r2SCAN+rVV10 predicts that Tl3BiSc2Te6 in C2/m, No. 12 has a m_h* (2° from c*) of 0.17 m_e, a hole effective mass at 2 degrees from the crystallographic a direction of 0.29 m_e and a m_h* along b of 0.30 m_e.
r2SCAN meta-GGA predicts that Fe5Sn7 in I4mm, No. 107 has a mean Fe Bader volume of 13.4 Å³ and a mean Sn Bader volume of 23.9 Å³.
r2SCAN meta-GGA gives Li2TaO3 in C2/m, No. 12 an average electron effective mass of 2.00 m_e.
r2SCAN meta-GGA predicts that CoMnCr2Se6 in R3, No. 146 has a C15 of -0.9 GPa.
r2SCAN+rVV10 gives SrPaUS6 in P-31c, No. 163 a distance to the convex hull of 45 meV atom⁻¹, a cohesive energy E_c of 5.52 eV atom⁻¹, a crystal density of 4.91 g/cm³ and a spin-orbit-corrected formation energy per atom of -1.840 eV atom⁻¹.
r2SCAN meta-GGA predicts that YPd5S in P4/mmm, No. 123 has a DOS(E_F) of 0.56 per eV per atom.
r2SCAN meta-GGA predicts that CeNi3 in P6_3/mmc, No. 194 has a magnetization M of 0.02 μB/atom.
r2SCAN meta-GGA gives Fe2CoRhP2 in Pmc2_1, No. 26 a volume per atom of 11.4 Å3/atom.